Simulation summary

Q: What does PBEsol give for orthorhombic strontium calcium titanium oxide (SrCaTi$_2$O$_6$) [Cmcm] (+1% isotropic strain within the (001) plane) (remark: doubtful)?
A: The orientationally averaged effective hole mass (harmonic average) is 1.664 m_e.

Q: What does PBE give for tetragonal lead aluminum titanium oxide (PbAl$_2$TiO$_6$) [I$\bar{4}$2m] (at p = 15 GPa)?
A: The orientationally averaged effective hole mass (harmonic average) is 0.759 m_e.

Task: estimate the r²SCAN result for lanarkite-type MoO$_5$Pb$_2$.
Answer: orientationally averaged effective hole mass (harmonic average) 2.035 m_e

Task: estimate the PBEsol result for rhombohedral C$_2$SiZr [R3m].
Answer: orientationally averaged effective hole mass (harmonic average) 0.800 m_e

Q: What does PBE give for CaTiO2S [P4/mmm] (remark: doubtful)?
A: The orientationally averaged effective hole mass (harmonic average) is 1.458 m_e.

Task: estimate the PBE result for HfSi2O6 [C222] (-2.4% biaxial strain in the (100) plane, other dimensions held) (remark: doubtful).
Answer: orientationally averaged effective hole mass (harmonic average) 1.853 m_e and E$_{strain}$ 14.22 meV atom⁻¹

Task: estimate the PBE result for rhombohedral ordered In$_{0.8}$Al$_{0.2}$P [R3m] (+2.4% isotropic strain within the (10$\bar{1}$0) plane).
Answer: orientationally averaged effective hole mass (harmonic average) 0.125 m_e, E$_{strain}$ 10.69 meV atom⁻¹ and average in-plane normal stress (+ tensile, − compressive) 2.780 GPa

Q: What does rSCAN give for AlIn2GaAs4 [P-42m] (-0.8% uniaxial strain along [001])?
A: The orientationally averaged effective hole mass (harmonic average) is 0.121 m_e.

Task: estimate the PBE result for orthorhombic lithium lanthanum gold oxide (LiLa$_4$AuO$_8$) [Cmmm].
Answer: orientationally averaged effective hole mass (harmonic average) 4.063 m_e

Q: What does PBEsol give for cubic barium zirconium tin oxide (Ba$_2$ZrSnO$_6$) [Fm$\bar{3}$m] (remark: doubtful)?
A: The orientationally averaged effective hole mass (harmonic average) is 1.181 m_e.

Task: estimate the vdW-DF-C09 result for rhombohedral yttrium scandium indium nitride (Y$_2$ScInN$_4$) [R3m] (-3% isotropic strain within the (0001) plane).
Answer: orientationally averaged effective hole mass (harmonic average) 0.419 m_e

Q: What does rSCAN give for tetragonal lead titanium zirconium oxide (Pb$_2$TiZrO$_6$) [P4/mmm]?
A: The orientationally averaged effective hole mass (harmonic average) is 0.465 m_e.

Task: estimate the r2SCAN+rVV10 result for rhombohedral GeMg$_2$O$_6$Sn [R3] (under uniaxial strain of +1% in the [11$\bar{2}$0] direction) (remark: doubtful).
Answer: orientationally averaged effective hole mass (harmonic average) 1.898 m_e

Task: estimate the PBEsol result for rhombohedral cadmium zirconium oxide (CdZrO$_3$) [R3c] (under uniaxial strain of -1.5% in the [1$\bar{1}$00] direction).
Answer: orientationally averaged effective hole mass (harmonic average) 2.243 m_e, E$_{strain}$ 1.759 meV atom⁻¹ and uniaxial normal stress (compression negative) -2.842 GPa

Q: What does PBE+D3 give for Si2CO6 [C2] (+1.2% uniaxial strain along [010])?
A: The orientationally averaged effective hole mass (harmonic average) is 2.688 m_e.

Task: estimate the PBE result for monoclinic GeO$_8$Si$_2$Zr [C2] (remark: doubtful).
Answer: orientationally averaged effective hole mass (harmonic average) 3.191 m_e